First-principles data

Compound	Symmetry	System	Theory	Remark	Electron affinity [eV]	experimental value
ferroelectric LiTaO3	R3c	(11-20) surface, 10.3 Å film	HSE06@PBE	-	2.70	-
monoclinic PtHfS4	P2/m, no. 10	2D sheet, 2L	HSE06@PBE	doubtful: the cells may differ in a second way, such as a distortion that only some of them made, so their differences needn't come from the stated change	4.95	-
layered MoLiO2	R-3m, no. 166	(11-20) slab, 5.5 Å thick	GGA-PBEsol	-	3.00	-
A-gadolinium oxide	-	(0001) slab, 11.9 Å thick	GGA-PBE	-	2.92	Gd2O3 (Ia-3): electron affinity = 2.5 eV